## Ca2Zn3Se5 (R3m, No. 160)
AM05 results
mean electron mass: 0.15 electron masses